Computed values

thortveitite-type Co2As2O7(110) surface, 5.0-Å-thick slab
functional: GGA-PBEsol
workfunction: 5.6 eV

Sr2TeH2 [I4/mmm], (100) surface, 12.3 Å film
functional: PBEsol+D3
computed energy gap: 0.4 eV

rutile WO2(101) surface, 4.7-Å-thick slab
functional: HSE
remark: doubtful
computed minimum direct band gap: 0.968 eV

NiAs-type AlAs, Mn_Al defect, 1 out of 18
functional: rMS-RPBEl
remark: doubtful
density of states within about 0.4 eV of the Fermi energy: 0.193 states/eV per atom

TiWCoPt [Pmmm]
functional: optPBE-vdW
volume: 14 Å³ per atom

Y5Ni2Sn [Fmmm], Sn_Ni^× defect, supercell size: 32 atoms
functional: HSE
density of states within about 0.4 eV of the Fermi energy: 0.745 states/eV per atom

Hf3NbCN2(010) surface [Imm2], 11.3-Å-thick slab
functional: WC
density of states within about 0.2 eV of the Fermi energy: 0.489 states/eV per atom

AgCd2AlS4 [I-42m], Hg_Al defect, 1 out of 4
functional: GGA-PBEsol
computed maximum gap around the Fermi energy: 1.006 eV
computed energy gap between occupied and unoccupied states: 0.000 eV

MnFe3Co2 [Cmmm], (010) surface, 6.0 Å film
functional: PBEsol+SOC
net spin moment: 2.0 Bohr magnetons per atom

Fe2Co3Pt4 [C2/m]
functional: r²SCAN
formation energy: -0.2 eV atom⁻¹

ordered MgSe0.5Te0.5 [R3m]
functional: r²SCAN
unit-cell parameter a: 4.384 Å
lattice parameter c: 21.55 Å

RuIr3(11-20) surface [R-3m], 12.1-Å-thick slab
functional: r²SCAN
density of states within about 0.2 eV of the Fermi energy: 1.186 states/eV per atom

TiPtO4(110) surface [I4_1md], 13.8-Å-thick slab
functional: r²SCAN
IP: 7.1 eV

LuScB2O6 [R-3], Va_Lu^× defect, supercell size: 40 atoms
functional: GGA-PBEsol
total spin moment per cell: 2.995 μB
largest on-site spin moment: 0.192 μB

Ca3Ni2Sn4 [C2/m]
functional: r²SCAN
density of states within about 0.4 eV of the Fermi energy: 0.505 states/eV per atom

Ra2Si [Fm-3m]
functional: r²SCAN
volume: 46 Å³ per atom